* low-density a-InGaZnO4 model with ρ = 5.53 g·cm⁻³, O atom (bonded to 2 In and 1 Ga; to 3 In without the defect; 2.16 Å from the defect) at an O vacancy (charge +2; the missing O was bonded to 1 In, 1 Ga and 1 Zn; nearest metals Ga at 1.8 Å, Zn at 1.8 Å, In at 2.2 Å, Zn at 2.8 Å and Zn at 3.3 Å): r2SCAN (remark: such values missed their lab check; a learned potential made the glass) ¹⁷O quadrupole coupling C_Q (eQV_zz/h) 6.83 MHz, quadrupole asymmetry parameter η 0.65
* lanthanum-doped o-HfO2 (Pbcn), dopant content 6.25% of cation sites, compensating oxygen-vacancy content 1.56% of oxygen sites, unstressed, disorder represented by a single Hf30La2O63 quasirandom cell: r²SCAN+rVV10 (remark: not checked against measurements) shortest cell edge in the pseudocubic setting 4.963 angstrom, middle pseudocubic lattice parameter 5.220 angstrom, largest pseudocubic lattice parameter 5.665 angstrom